Simulation summary

Crystal, Space group, Functional, DMFT absorption onset (α = 5 μm⁻¹) in the insulating state [eV], α(633 nm) from DMFT [per μm], DMFT reflectance at 633 nm [%], Energy gap of the paramagnetic state in the DFT+DMFT calculation of optical properties [eV], DMFT solar absorptance of an insulating film 200 nm thick [%]
CoSnB2O6, "R-3, rhombohedral", PBEsol+DMFT at 600 K with no U on the anions, 4.0, 0.0, 11, 2.8, 1